Calculated properties

[HSE06 ΔSCF on r²SCAN+rVV10 geometries] clean GaN(10-10), surface Ga atom (bonded to 3 N, and to N of the adsorbate; 0.1 Å below the adsorbate-free surface's top heavy atom) beside intact adsorbed HNMe2, adsorbed at an areal density of 1.01/nm² (remark: its lab check passed, but had no case like this): ΔEB(Ga 2p3/2) relative to the substrate line = 0.26 eV